DFT results

MgZnSe2 (P-4m2), As on Se's site, an ordered alloy by r2SCAN+rVV10 (remark: this charge state isn't settled) → distance from the As atom to its nearest neighbour, Zn (charge +1) 2.45 Å, displacement of the As atom from the lattice site (charge +1) 0.61 Å
alpha-Al2O3 (R-3c), Mg on Al's site next to Mg on Al's site, in its lowest form at each charge by hybrid DFT (HSE06) (remark: the supercell may bias an open shell's anisotropy; not checked against measurements) → lowest principal value of the elastic dipole (positive if it expands the crystal) (charge 0) 10.0 eV, middle principal value of the elastic dipole (positive if it expands the crystal) (charge 0) 18.6 eV, highest principal value of the elastic dipole (positive if it expands the crystal) (charge 0) 21.2 eV
nickel monosilicide (NiSi) (Pnma), interstitial P diffusion, kick-out configuration with P in place of Si at the energy minimum, transport along the fastest axis [010], 1 bar P2 atmosphere, hypothetical dilute solution with no compound forming by r2SCAN+rVV10 + harmonic transition-state theory on rescaled r2SCAN geometries and vibrations (remark: not checked against measurements; the lowest interstitial has a host atom off its site, which may take a high barrier to reach; in the undisturbed crystal it would dissolve less, bind to vacancies much more strongly and perhaps move faster; one saddle of the network is mostly a move of host atoms, with an assumed prefactor; reaching this path from the most stable site may cost more) → log10 of the permeability in atoms/(m s) (100 °C) -27.5, log10 of the permeability in atoms/(m s) (400 °C) -7.7, log10 of the permeability in atoms/(m s) (800 °C) 1.7
HfF4(100), ligand transfer F* + In(CH3)3 → CH3* + InF(CH3)2, which hands CH3 to a top Hf atom (originally bonded to 6 F), cell area 1.52 nm² by HSE06-D3(BJ)//r2SCAN+rVV10 (remark: r2SCAN+rVV10 missed its lab check on barriers) → activation barrier (from the adsorbed state) 0.09 eV, transition-state energy (relative to the separated reactants) -0.85 eV, reverse barrier (from the adsorbed products) 0.09 eV
monoclinic ZrO2 (P21/c), Si on Zr's site next to Y on Zr's site, charge -1, atom: Y with 7 O at 2.14 to 2.39 Å, part of the defect by r2SCAN ΔSCF (remark: such values missed their lab check, which had only other elements) → core-level Y 3d binding-energy shift (relative to Y on Zr's site at charge -1) 0.43 eV, initial-state part of the Y 3d shift (relative to Y on Zr's site at charge -1) 0.43 eV, final-state (screening) part of the Y 3d shift (relative to Y on Zr's site at charge -1) 0.00 eV
RhH(CO)4 on Rh(111) with 7.9 preadsorbed CO per nm², A = 1.01 nm² by rev-vdW-DF2 (remark: a bond is so stretched that an adsorbate may be little more than its pieces; a ligand is bound by another atom than usual; a pose with a barely broken bond is lower; an adsorbed state may be short-lived) → net Bader charge on the adsorbate -0.01 e, work function change on adsorption -0.77 eV, highest harmonic wavenumber of the adsorbate 2107 cm-1
aqueous cleavage of the Sn-O bond of Sn(OH)3-OSn(OH)2CH3 (a cluster model of a tin-oxo resist) by H2O2 (keeping its O-O bond), pathway with the entering group first bound to the metal, at 1 M etchant with 3 more explicit waters by ωB97M-V/SMD//B3LYP-D4 (remark: this method missed its lab check; includes the metal's uptake of water; the metal may hold too few waters; forms with a further bridge, which can be much lower, were left out) → electronic energy of the product complex relative to the separated reactants -106.5 kJ/mol
a-In–Ga–Zn–O with cation ratio In:Ga:Zn = 1:2:1, Ga atom (bonded to 4 O; to 5 O without the defect; 3.40 Å from the defect) at interstitial H (charge -1; as H on metal; nearest metals In at 1.7 Å, Ga at 1.8 Å, Ga at 2.5 Å, Zn at 3.1 Å and Ga at 3.4 Å) by DFT (r2SCAN) (remark: not checked against measurements; a learned potential made the glass; usually not the lowest form at this charge; includes a lasting rearrangement of the glass; without the cell's charged background, about 0.2 eV higher per unit of positive charge; with the core hole its sign may differ) → initial-state Ga 1s binding-energy shift (relative to its element's mean in the defect-free film) 0.39 eV, initial-state Ga 1s binding-energy shift (relative to the same atom without the defect) 0.18 eV
monoclinic HfO2(-111), bare, reaction MeOH → OMe* + H* (dissociative adsorption), simulation cell of area 1.31 nm² by rev-vdW-DF2//r2SCAN+rVV10 (remark: not checked against measurements) → adsorption energy before reaction (negative if bound) -1.40 eV, reaction energy (from the separated reactants to the product) -1.42 eV
aqueous oxidation of the Si-Si bond of SiH-Si at a corner of a ten-atom cage cut from silicon and capped with H, as on a (111) face (a cluster model of silicon) by peracetic acid with HF, +3 explicit H2O, [etchant] = 1 mol/L, preassociated, alternative to the lowest path, single-step oxidation by ωB97M-V/C-PCM//B3LYP-D4 (remark: this method missed its lab check) → Gibbs energy barrier at 25 °C (largest rise from the reactants or any minimum reached first) 137.0 kJ/mol
platinum (Pt) (Fm-3m), freestanding 1.13 nm thick membrane with (111) surface orientation, made, 5 atomic layers thick, top surface covered by an ordered hydrogen overlayer at 7.5 atoms nm⁻² by r2SCAN on rescaled PBEsol geometries → density of states at the Fermi level (per atom of the conductor) 2.27 states/(eV atom)
the aqueous cleavage of the Si-Ge bond of SiH2(OH)-Ge(SiH3)3 (a cluster model of SiGe) by HF2⁻, 3 further explicit waters, etchant at 1 mol/L, associative path by r2SCAN-D4/SMD//B3LYP-D4 (remark: this method missed its lab check; no saddle was found, so a constrained structure stands in for it) → Gibbs energy of the first transition state relative to the separated reactants (Si-F forms, 25 °C) 41.0 kJ/mol